When NaVSeS (P6̄m2, no. 187) (on the lattice of NaNbSeS) is calculated with DFT-LDA, the mean nearest-neighbour (NN) spacing is 2.553 Å and the average V-site bond length (6 nearest neighbors) is 2.457 Å.

When strontium lead titanium oxide (SrPbTi₂O₆) (I4̄2m, no. 121) (+2.25% biaxial strain in the (110) plane, other dimensions held) is calculated with GGA-PBE, the mean nearest-neighbour (NN) spacing is 2.147 Å, the minimum first-shell coordination distance d_min of Ti is 1.979 Å and the d_max from Ti to its first coordination shell is 2.029 Å.

When zirconium vanadium iridium silicide (ZrVIrSi₂) (I4̄m2, no. 119) (on the lattice of ZrVCoSi2) is calculated with GGA-PBEsol, the mean nearest-neighbour (NN) spacing is 2.415 Å and the average Ir-site bond length (8 nearest neighbors) is 2.502 Å.

We ran GGA-PBE on Nb2O5 (Pbam) (+1.5% biaxial strain in the (010) plane, other dimensions held) and found that its mean nearest-neighbour (NN) spacing is 1.857 Å, its minimum first-shell coordination distance d_min of Nb is 1.800 Å and its d_max from Nb to its first coordination shell is 2.103 Å.

We ran GGA-PBE on Ag3Au3Sn2 (R3m) (on the lattice of Ag3Cu3Sn2) and found that its mean nearest-neighbour (NN) spacing is 2.792 Å and its d_avg (Au site to first-shell neighbours) is 2.957 Å.

We ran GGA-PBEsol on an ultrathin sheet of InSbSeTe₂ (on the lattice of BiSbSeTe2) and found that its mean nearest-neighbour (NN) spacing is 2.888 Å, its vertical height h between the lowest and highest atoms is 6.831 Å and its average In-site bond length (6 nearest neighbors) is 2.984 Å.

We ran GGA-PBEsol on rutile titanium dioxide (on the lattice of NbO2) and found that its mean nearest-neighbour (NN) spacing is 1.947 Å and its average Ti-site bond length (6 nearest neighbors) is 2.022 Å.

We ran GGA-PBE on intermetallic PdFe (P4/mmm, no. 123) (on the lattice of NiFe) and found that its mean nearest-neighbour (NN) spacing is 2.510 Å and its average Pd-site bond length (12 nearest neighbors) is 2.518 Å.

When TiSi3O8 (R3m) (+3.38% shear strain between [0001] and [1-100]) is calculated with DFT-LDA, the mean nearest-neighbour (NN) spacing is 1.622 Å, the minimum first-shell coordination distance d_min of Si is 1.598 Å and the d_max from Si to its first coordination shell is 1.628 Å.

We ran GGA-PBEsol on lead zinc selenide (PbZnSe₂) (P3m1, no. 156) (on the lattice of PbCdSe2) and found that its mean nearest-neighbour (NN) spacing is 2.652 Å and its average Zn-site bond length (4 nearest neighbors) is 2.575 Å.

We ran rev-vdW-DF2 on niobium ditelluride (R3m, no. 160) (on the lattice of MoTe2) and found that its mean nearest-neighbour (NN) spacing is 2.786 Å and its average Nb-site bond length (6 nearest neighbors) is 2.786 Å.

When tungsten molybdenum sulfide (W₂MoS₆) (Cm, no. 8) (+2.4% biaxial strain in the (001) plane, other dimensions held) is calculated with PBE+D3(BJ), the mean nearest-neighbour (NN) spacing is 2.404 Å, the minimum first-shell coordination distance d_min of W is 2.397 Å and the d_max from W to its first coordination shell is 2.423 Å.

We ran GGA-PBEsol on Mn3PtAu2Sb3 (P3m1) (on the lattice of Mn3PtNi2Sb3) and found that its mean nearest-neighbour (NN) spacing is 2.555 Å and its average Au-site bond length (8 nearest neighbors) is 2.580 Å.

We ran rev-vdW-DF2 on tungsten molybdenum telluride (WMo₃Te₈) (Pmm2, no. 25) (+1.6% biaxial strain in the (010) plane, other dimensions held) and found that its mean nearest-neighbour (NN) spacing is 2.744 Å, its minimum first-shell coordination distance d_min of Te is 2.743 Å and its d_max from Te to its first coordination shell is 2.747 Å.

When an ultrathin sheet of indium monotelluride is calculated with GGA-PBEsol, the mean nearest-neighbour (NN) spacing is 2.803 Å, the vertical height h between the lowest and highest atoms is 5.543 Å, the a-axis length is 4.286 Å and the average Te-site bond length (3 nearest neighbors) is 2.837 Å.

When an ultrathin sheet of tungsten molybdenum oxide (WMoO₆) is calculated with GGA-PBEsol (remark: doubtful), the mean nearest-neighbour (NN) spacing is 1.767 Å, the minimum first-shell coordination distance d_min of W is 1.684 Å and the d_max from W to its first coordination shell is 2.035 Å.